We ran DFT (PBE) on the (10-10) surface of Pd2In3 (P-3m1) (8.0 Å film) and found that its E_surf is 1.0 J m⁻².
When the (100) surface of ZrTiSi2 (Pmn21) (7.4 Å film) is calculated with DFT (PBEsol), the E_surf is 2.1 J m⁻².
We ran DFT (PBEsol) on WC-type MoP and found that its ΔE_f is -0.8 eV atom⁻¹.
When Ni9Al2Ge (P-3m1, no. 164) is calculated with DFT (PBEsol), the unit-cell parameter a is 4.979 Å, the unit cell dimension c is 6.097 Å, the density ρ is 8.307 g/cc, the average nearest-neighbor distance is 2.475 Å and the shortest interatomic distance d_min is 2.470 Å.
We ran r2SCAN meta-GGA on a film, in (010) orientation, of PtGe2 (about 12 Å thick, with Pb for the outermost Ge) and found that its average DOS within approximately ±0.2 eV of the Fermi level is 0.474 states/eV per atom.
As measured, undoped BaO (rocksalt, Fm-3m) has a band gap of 4.0 eV. We ran HSE06+D4 on Vac_O^{×} in NiAs-type BaO (P63/mmc, no. 194) (36-atom cell) and found that its theoretical width of the largest electronic gap close to E_F is 3.118 eV and its theoretical energy separation between the highest filled and lowest empty states is 0.715 eV.
When Rh2Co2NiPtAl6 (Imm2, no. 44) is calculated with DFT-LDA (remark: doubtful: it includes the strain energy of another functional's geometry), the RhCoNiAl3–RhCoPtAl3 mixing energy (Immm endmembers as reference) is 9.841 meV atom⁻¹.
We ran DFT-LDA on In4Ga2Se3S3 (Cm) and found that its theoretical bandgap energy is 1.0 eV.
We ran PET-OMAD-S (machine-learned potential) on Ga2Al2PSb3 (P-4m2, no. 115) and found that its average volume per atom is 26 Å³ per atom.
We ran r2SCAN meta-GGA on Cs3P2Br9 (P-3m1, no. 164) and found that its ΔE_f is -1.2 eV atom⁻¹.
When the (001) surface of GeSiO4 (P21) (14.3 Å film) is calculated with DFT (PBE), the CBM depth below vacuum is 5.5 eV.
When a neutral In vacancy (site 1 of 6) in In6PAs5 (P3m1) (36-atom cell) is calculated with DFT-LDA, the theoretical energy separation between the highest filled and lowest empty states is 0.000 eV.
When W substituting for Nb (next to 3 C and 3 N) in Ti3Nb2C2N3 (R3m) (25% W) is calculated with DFT (PBE), the unit-cell parameter a is 3.057 Å, the unit cell dimension c is 37.99 Å, the average distance from the dopant site to its 6 nearest neighbors is 2.189 Å and the change in cell volume per atom is -0.654 %.
We ran r2SCAN meta-GGA on a (110) film of MnFePdSi (about 8 Å thick, with Co for the outermost Fe) and found that its vacuum work function is 4.5 eV.
We ran DFT (PBEsol) on a (100)-oriented surface of MnAs (Pnma, no. 62) (5.4 Å film) and found that its total magnetic moment per atom is 1.4 μB per atom.
When an ultrathin sheet of Hf2TiSe6 (R-3, no. 148) (2 layers) is calculated with DFT-LDA, the vacuum work function is 5.6 eV.